Simulation summary

1. hexagonal Zn2CuRhCa4 (P-6m2, No. 187): r²SCAN+rVV10 plasma frequency 3.98 eV, rms Fermi velocity 5.17 ×10⁵ m/s, resistivity times mean free path 17.4 ×10⁻¹⁶ Ω m², lowest plasma frequency 3.59 eV, highest plasma frequency 4.16 eV, resistivity times mean free path along best axis 16.4 ×10⁻¹⁶ Ω m²